Computed values

Sb2AsSe2 (C2/m) | G0W0 with spin-orbit coupling | theoretical band gap: 0.4 eV
YCu9Sn2 (P4/mbm) | r²SCAN | theoretical band gap: 0.0 eV
As3CsHf2O12 (#167) | DD-r²SCANH with spin-orbit coupling | theoretical band gap: 8.4 eV
AgCuHgSiSe4 (I-4) | HSE06 | theoretical band gap: 0.8 eV
Al4KNa3Se6 (#12) | HSE06 | theoretical band gap: 2.6 eV
Pd12Sn3Ta (#229) | r²SCAN | theoretical band gap: 0.0 eV
CaNi2Sn (#194) | r²SCAN | theoretical band gap: 0.0 eV
Cu3Mg2Pd (#166) | r²SCAN | theoretical band gap: 0.0 eV